Simulation summary

* HfMoS4, ultrathin sheet, biaxial in-plane strain ε = +0.75%: PBEsol mean nearest-neighbor separation 2.439 Å, thickness d from the bottommost to the topmost atom 3.138 Å, distance from hafnium to the closest atom in its first coordination shell 2.500 Å, maximum distance from Hf to its first-shell neighbors 2.572 Å